Crystal	Symmetry	Method	Result
HfRb2S3	#63	r²SCAN+rVV10	⟨q_Bader⟩(Rb) 0.83 e; ⟨q_Bader⟩(Hf) 2.15 e; ⟨q_Bader⟩(S) -1.27 e
Ta3SiTe6	#62	r²SCAN+rVV10	⟨q_Bader⟩(Ta) 1.20 e; ⟨q_Bader⟩(Si) -0.08 e; ⟨q_Bader⟩(Te) -0.59 e
NiMgY	#51	DFT (r2SCAN)	⟨q_Bader⟩(Y) 1.46 e; ⟨q_Bader⟩(Mg) 1.05 e; ⟨q_Bader⟩(Ni) -2.51 e
AlInSrS4	#63	r²SCAN+rVV10	⟨q_Bader⟩(Sr) 1.55 e; ⟨q_Bader⟩(In) 1.39 e; ⟨q_Bader⟩(Al) 2.35 e; ⟨q_Bader⟩(S) -1.32 e
K2U3O20I4	#2	DFT (r2SCAN)	⟨q_Bader⟩(K) 0.90 e; ⟨q_Bader⟩(U) 3.06 e; ⟨q_Bader⟩(I) 2.73 e; ⟨q_Bader⟩(O) -1.09 e
Pt2TiScSr	#119	DFT (r2SCAN)	⟨q_Bader⟩(Sr) 1.36 e; ⟨q_Bader⟩(Sc) 1.52 e; ⟨q_Bader⟩(Ti) 1.31 e; ⟨q_Bader⟩(Pt) -2.09 e
FeCoSe4	#14	DFT (r2SCAN)	⟨q_Bader⟩(Co) 0.57 e; ⟨q_Bader⟩(Fe) 0.64 e; ⟨q_Bader⟩(Se) -0.30 e
KCoS2O8	#12	r²SCAN+U	⟨q_Bader⟩(K) 0.91 e; ⟨q_Bader⟩(Co) 1.87 e; ⟨q_Bader⟩(S) 4.09 e; ⟨q_Bader⟩(O) -1.37 e
VMg3O4	#13	r²SCAN+U	⟨q_Bader⟩(Mg) 1.75 e; ⟨q_Bader⟩(V) 1.45 e; ⟨q_Bader⟩(O) -1.67 e
C10H14ClMnN5O5	#2	r²SCAN+rVV10	⟨q_Bader⟩(Mn) 1.57 e; ⟨q_Bader⟩(C) 0.17 e; ⟨q_Bader⟩(O) -1.04 e; ⟨q_Bader⟩(N) -0.46 e; ⟨q_Bader⟩(H) 0.35 e; ⟨q_Bader⟩(Cl) -0.75 e
Sn2Rh2Sc	#59	DFT (r2SCAN)	⟨q_Bader⟩(Sc) 1.59 e; ⟨q_Bader⟩(Rh) -1.11 e; ⟨q_Bader⟩(Sn) 0.31 e
Ir4MgY2Si3	#115	DFT (r2SCAN)	⟨q_Bader⟩(Y) 1.83 e; ⟨q_Bader⟩(Mg) 1.57 e; ⟨q_Bader⟩(Ir) -1.98 e; ⟨q_Bader⟩(Si) 0.89 e
Nb3Bi7O18	#1	DFT (r2SCAN)	⟨q_Bader⟩(Bi) 1.97 e; ⟨q_Bader⟩(Nb) 2.87 e; ⟨q_Bader⟩(O) -1.25 e
Pd3MgSb	#10	DFT (r2SCAN)	⟨q_Bader⟩(Mg) 1.60 e; ⟨q_Bader⟩(Pd) -0.62 e; ⟨q_Bader⟩(Sb) 0.26 e
Hf3ZrZnGa11	P4mm	DFT (r2SCAN)	⟨q_Bader⟩(Hf) 1.30 e; ⟨q_Bader⟩(Zr) 1.27 e; ⟨q_Bader⟩(Zn) -0.33 e; ⟨q_Bader⟩(Ga) -0.44 e
SrC18	P-62m	r²SCAN+rVV10	⟨q_Bader⟩(Sr) 1.08 e; ⟨q_Bader⟩(C) -0.06 e
C15H15FN4O4	P-1	r²SCAN+rVV10	⟨q_Bader⟩(C) 0.59 e; ⟨q_Bader⟩(H) 0.13 e; ⟨q_Bader⟩(O) -1.24 e; ⟨q_Bader⟩(N) -1.29 e; ⟨q_Bader⟩(F) -0.70 e
Ba2(O2)F2	P21/c	DFT (r2SCAN)	⟨q_Bader⟩(Ba) 1.65 e; ⟨q_Bader⟩(O) -0.80 e; ⟨q_Bader⟩(F) -0.85 e
BiCs3F7	#8	DFT (r2SCAN)	⟨q_Bader⟩(Cs) 0.93 e; ⟨q_Bader⟩(Bi) 2.53 e; ⟨q_Bader⟩(F) -0.76 e
W5Ti	#65	DFT (r2SCAN)	⟨q_Bader⟩(Ti) 1.24 e; ⟨q_Bader⟩(W) -0.25 e
CoZrGe	#129	DFT (r2SCAN)	⟨q_Bader⟩(Zr) 1.52 e; ⟨q_Bader⟩(Co) -0.43 e; ⟨q_Bader⟩(Ge) -1.08 e
AlRuHf	#189	DFT (r2SCAN)	⟨q_Bader⟩(Hf) 1.51 e; ⟨q_Bader⟩(Ru) -2.82 e; ⟨q_Bader⟩(Al) 1.31 e
Na3YBr6	P21/c	r²SCAN+rVV10	⟨q_Bader⟩(Na) 0.88 e; ⟨q_Bader⟩(Y) 2.10 e; ⟨q_Bader⟩(Br) -0.79 e
InTl3S3	#11	r²SCAN+rVV10	⟨q_Bader⟩(Tl) 0.52 e; ⟨q_Bader⟩(In) 1.43 e; ⟨q_Bader⟩(S) -1.00 e